monoclinic Tl2Mn2SnS6 (space group C2/m) was studied in r2SCAN, where its zz component of the Tl electric-field-gradient tensor in its principal axis system equals -11.2 ×10²¹ V/m², its ηQ(Tl) equals 0.12, its zz component of the Mn electric-field-gradient tensor in its principal axis system equals 0.49 ×10²¹ V/m², its ηQ(Mn) equals 0.02, its magnitude of e²qQ/h at the Mn site equals 3.94 MHz and its frequency of the uppermost Mn NQR line equals 1.18 MHz.
Within r2SCAN, tetragonal TmRu2Si2 (space group I4/mmm) is found to have a zz component of the Ru electric-field-gradient tensor in its principal axis system of 6.31 ×10²¹ V/m², a ηQ(Ru) of 0.00, a magnitude of e²qQ/h at the Ru site of 70.2 MHz, a frequency of the uppermost Ru NQR line of 21.0 MHz, a zz component of the Si electric-field-gradient tensor in its principal axis system of 1.89 ×10²¹ V/m² and a ηQ(Si) of 0.00.
hexagonal YTiSi3 (space group P63/mmc) was studied in r2SCAN, where its zz component of the Y electric-field-gradient tensor in its principal axis system equals 2.24 ×10²¹ V/m², its ηQ(Y) equals 0.00, its zz component of the Ti electric-field-gradient tensor in its principal axis system equals -3.65 ×10²¹ V/m², its ηQ(Ti) equals 0.00, its magnitude of e²qQ/h at the Ti site equals 21.8 MHz and its frequency of the uppermost Ti NQR line equals 4.68 MHz.
Within r2SCAN, tetragonal FeCoRh (space group I4mm) is found to have a zz component of the Rh electric-field-gradient tensor in its principal axis system of 2.21 ×10²¹ V/m² and a ηQ(Rh) of 0.00.
Within r2SCAN+rVV10, monoclinic NaAgGaCl5 (space group C2/c) is found to have a zz component of the Na electric-field-gradient tensor in its principal axis system of -1.62 ×10²¹ V/m², a ηQ(Na) of 0.45, a magnitude of e²qQ/h at the Na site of 4.07 MHz, a frequency of the uppermost Na NQR line of 2.10 MHz, a zz component of the Ag electric-field-gradient tensor in its principal axis system of -12.3 ×10²¹ V/m² and a ηQ(Ag) of 0.69.
Within r2SCAN, Zr3Pd2PtGa3 (space group P-6) is found to have a zz component of the Ga electric-field-gradient tensor in its principal axis system of -3.50 ×10²¹ V/m², a ηQ(Ga) of 0.80, a magnitude of e²qQ/h at the Ga site of 14.5 MHz and a frequency of the uppermost Ga NQR line of 7.97 MHz.
Within r2SCAN+rVV10, rhombohedral Ac2GeBr2 (space group R-3m) is found to have a zz component of the Br electric-field-gradient tensor in its principal axis system of -2.62 ×10²¹ V/m², a ηQ(Br) of 0.00, a magnitude of e²qQ/h at the Br site of 19.5 MHz and a frequency of the uppermost Br NQR line of 9.77 MHz.
triclinic Fe2CrTi3(PO4)6 (space group P1) was studied in r2SCAN+U, where its zz component of the Cr electric-field-gradient tensor in its principal axis system equals 0.94 ×10²¹ V/m², its ηQ(Cr) equals 0.40, its magnitude of e²qQ/h at the Cr site equals 3.40 MHz and its frequency of the uppermost Cr NQR line equals 1.74 MHz.
tetragonal La2PdAu3Ga4 (space group P-4m2) was studied in r2SCAN, where its zz component of the La electric-field-gradient tensor in its principal axis system equals 4.88 ×10²¹ V/m², its ηQ(La) equals 0.03, its magnitude of e²qQ/h at the La site equals 24.3 MHz, its frequency of the uppermost La NQR line equals 5.21 MHz, its zz component of the Pd electric-field-gradient tensor in its principal axis system equals 3.14 ×10²¹ V/m² and its ηQ(Pd) equals 0.00.
trigonal BaSrVF6 (space group P-31c) was studied in r2SCAN+U, where its zz component of the Ba electric-field-gradient tensor in its principal axis system equals -0.75 ×10²¹ V/m², its ηQ(Ba) equals 0.00, its magnitude of e²qQ/h at the Ba site equals 4.26 MHz, its frequency of the uppermost Ba NQR line equals 2.13 MHz, its zz component of the Sr electric-field-gradient tensor in its principal axis system equals 6.65 ×10²¹ V/m² and its ηQ(Sr) equals 0.00.
rhombohedral BaBiF6 (space group R-3m) was studied in r2SCAN, where its zz component of the Ba electric-field-gradient tensor in its principal axis system equals 8.43 ×10²¹ V/m², its ηQ(Ba) equals 0.00, its magnitude of e²qQ/h at the Ba site equals 48.1 MHz, its frequency of the uppermost Ba NQR line equals 24.1 MHz, its zz component of the Bi electric-field-gradient tensor in its principal axis system equals -15.4 ×10²¹ V/m² and its ηQ(Bi) equals 0.01.
tetragonal MgGa (space group P4/mmm) was studied in r2SCAN, where its zz component of the Mg electric-field-gradient tensor in its principal axis system equals 0.08 ×10²¹ V/m², its ηQ(Mg) equals 0.00, its magnitude of e²qQ/h at the Mg site equals 0.363 MHz, its frequency of the uppermost Mg NQR line equals 0.109 MHz, its zz component of the Ga electric-field-gradient tensor in its principal axis system equals -3.38 ×10²¹ V/m² and its ηQ(Ga) equals 0.00.
trigonal SrYPd2P2 (space group P-3m1) was studied in r2SCAN, where its zz component of the P electric-field-gradient tensor in its principal axis system equals -3.67 ×10²¹ V/m² and its ηQ(P) equals 0.00.
TlHg2InBr8 (space group P-1) was studied in r2SCAN+rVV10, where its zz component of the Tl electric-field-gradient tensor in its principal axis system equals -10.3 ×10²¹ V/m², its ηQ(Tl) equals 0.49, its zz component of the In electric-field-gradient tensor in its principal axis system equals -10.4 ×10²¹ V/m², its ηQ(In) equals 0.06, its magnitude of e²qQ/h at the In site equals 195 MHz and its frequency of the uppermost In NQR line equals 32.5 MHz.
Within r2SCAN+U+rVV10, monoclinic Ag3MnBr6Cl2 (space group C2/m) is found to have a zz component of the Mn electric-field-gradient tensor in its principal axis system of -1.00 ×10²¹ V/m², a ηQ(Mn) of 0.50, a magnitude of e²qQ/h at the Mn site of 7.99 MHz, a frequency of the uppermost Mn NQR line of 2.30 MHz, a zz component of the Cl electric-field-gradient tensor in its principal axis system of 19.6 ×10²¹ V/m² and a ηQ(Cl) of 0.46.
tetragonal Ca2Au2Sn (space group P4/mbm) was studied in r2SCAN, where its zz component of the Ca electric-field-gradient tensor in its principal axis system equals 1.85 ×10²¹ V/m², its ηQ(Ca) equals 0.11, its magnitude of e²qQ/h at the Ca site equals 1.82 MHz, its frequency of the uppermost Ca NQR line equals 0.390 MHz, its zz component of the Sn electric-field-gradient tensor in its principal axis system equals 5.91 ×10²¹ V/m² and its ηQ(Sn) equals 0.00.
orthorhombic La2Ir5P3 (space group Ibam) was studied in r2SCAN, where its zz component of the La electric-field-gradient tensor in its principal axis system equals 8.18 ×10²¹ V/m², its ηQ(La) equals 0.43, its magnitude of e²qQ/h at the La site equals 40.7 MHz and its frequency of the uppermost La NQR line equals 8.56 MHz.
Within r2SCAN, orthorhombic Sc2RuB6 (space group Pbam) is found to have a zz component of the Ru electric-field-gradient tensor in its principal axis system of -2.46 ×10²¹ V/m², a ηQ(Ru) of 0.67, a magnitude of e²qQ/h at the Ru site of 27.4 MHz and a frequency of the uppermost Ru NQR line of 7.64 MHz.
Within r2SCAN, orthorhombic SrYPd2Al4 (space group Amm2) is found to have a zz component of the Sr electric-field-gradient tensor in its principal axis system of -5.70 ×10²¹ V/m², a ηQ(Sr) of 0.78, a magnitude of e²qQ/h at the Sr site of 42.1 MHz, a frequency of the uppermost Sr NQR line of 6.65 MHz, a zz component of the Y electric-field-gradient tensor in its principal axis system of -8.48 ×10²¹ V/m² and a ηQ(Y) of 0.88.
Within r2SCAN, monoclinic K2MgBe2Se4 (space group C2/m) is found to have a zz component of the K electric-field-gradient tensor in its principal axis system of -1.19 ×10²¹ V/m², a ηQ(K) of 0.19, a magnitude of e²qQ/h at the K site of 1.73 MHz, a frequency of the uppermost K NQR line of 0.872 MHz, a zz component of the Mg electric-field-gradient tensor in its principal axis system of 2.28 ×10²¹ V/m² and a ηQ(Mg) of 0.01.
monoclinic C12H16CuN4O4 (space group P21/c) was studied in r2SCAN+rVV10, where its zz component of the Cu electric-field-gradient tensor in its principal axis system equals -14.9 ×10²¹ V/m², its ηQ(Cu) equals 0.14, its magnitude of e²qQ/h at the Cu site equals 79.0 MHz and its frequency of the uppermost Cu NQR line equals 39.7 MHz.
Sc3BiPO (space group P21/m) was studied in r2SCAN, where its zz component of the O electric-field-gradient tensor in its principal axis system equals 0.64 ×10²¹ V/m², its ηQ(O) equals 0.69, its magnitude of e²qQ/h at the O site equals 0.397 MHz and its frequency of the uppermost O NQR line equals 0.111 MHz.
monoclinic C18H24N6NiS4 (space group C2) was studied in r2SCAN+rVV10, where its zz component of the Ni electric-field-gradient tensor in its principal axis system equals -16.0 ×10²¹ V/m², its ηQ(Ni) equals 0.47, its magnitude of e²qQ/h at the Ni site equals 62.6 MHz and its frequency of the uppermost Ni NQR line equals 32.5 MHz.
Within r2SCAN, monoclinic YBiO2Se (space group P21/m) is found to have a zz component of the Y electric-field-gradient tensor in its principal axis system of 4.17 ×10²¹ V/m², a ηQ(Y) of 0.45, a zz component of the Bi electric-field-gradient tensor in its principal axis system of -19.3 ×10²¹ V/m², a ηQ(Bi) of 0.45, a magnitude of e²qQ/h at the Bi site of 197 MHz and a frequency of the uppermost Bi NQR line of 32.2 MHz.